MoSSe, freestanding sheet, +2% equibiaxial in-plane strain by GFN1-xTB (tight binding) -> lowest optical phonon at the zone centre (negative if imaginary) 169.1 cm⁻¹
TaScGe₂Te₂ in P4mm, no. 99 by PET-OMat-S (machine-learned potential) -> lowest optical phonon at the zone centre (negative if imaginary) 87.79 cm⁻¹
ordered In₀.₇₅Ga₀.₂₅Se in P3m1, no. 156 by PBE+D3(BJ) -> lowest optical phonon at the zone centre (negative if imaginary) 19.98 cm⁻¹
Nb₅TaAs₂P₄ in Imm2, no. 44 by SevenNet-l3i5 (machine-learned potential) -> lowest optical phonon at the zone centre (negative if imaginary) 57.48 cm⁻¹
Al₄NiAg₂Co in I4mm, no. 107 by SevenNet-l3i5 (machine-learned potential) -> lowest optical phonon at the zone centre (negative if imaginary) 42.06 cm⁻¹
BiFeSc₂O₆ in R3, no. 146 by SevenNet-0 (machine-learned potential) -> lowest optical phonon at the zone centre (negative if imaginary) 105.2 cm⁻¹
θ-Ga₂Cu by DFT (PBEsol) -> lowest optical phonon at the zone centre (negative if imaginary) 73.16 cm⁻¹
ordered NiGe₀.₅Si₀.₅ in Pmc2₁, no. 26 by SevenNet-0 (machine-learned potential) -> lowest optical phonon at the zone centre (negative if imaginary) 89.68 cm⁻¹
Co₂TaZr₂Si₃ in Cmc2₁, no. 36 by PET-OMat-S (machine-learned potential) -> lowest optical phonon at the zone centre (negative if imaginary) 74.49 cm⁻¹
Pt2CoNiAl4 in P4/mmm by PET-OMat-S (machine-learned potential) -> lowest optical phonon at the zone centre (negative if imaginary) 89.82 cm⁻¹
FeSi-type RuSi in P2₁3, no. 198 by DFT (PBEsol) -> lowest optical phonon at the zone centre (negative if imaginary) 162.6 cm⁻¹
paraguanajuatite (Bi₂Se₃), under biaxial strain of -0.8% in the (0001) plane by GFN1-xTB (tight binding) -> lowest optical phonon at the zone centre (negative if imaginary) 46.21 cm⁻¹
Ga₂InAs₃ in P3m1, no. 156, under biaxial strain of -0.8% in the (101̄0) plane by PET-MAD-S 1.6+D3(BJ) (machine-learned potential) -> lowest optical phonon at the zone centre (negative if imaginary) 44.46 cm⁻¹
BiScO₂Te in I4mm, no. 107, under biaxial strain of -3% in the (110) plane by DFT (PBE) -> lowest optical phonon at the zone centre (negative if imaginary) 41.70 cm⁻¹
CdSiN₂ in R3m, no. 160, keeping the ZnSiN₂ lattice by PET-OMAD-S (machine-learned potential) -> lowest optical phonon at the zone centre (negative if imaginary) -66.53 cm⁻¹
SnSi3O8 in C2 by SevenNet-0 (machine-learned potential) -> lowest optical phonon at the zone centre (negative if imaginary) 67.21 cm⁻¹